With MACE-MPA-0 (machine-learned potential), we obtain for a phosphorus substitutional on nitrogen (PN) (next to 3 Cr and 3 Ti) in rhombohedral chromium titanium zirconium nitride (CrTi2ZrN4) (R3m) (site fraction 1/16) a substitution energy of 1.8 eV.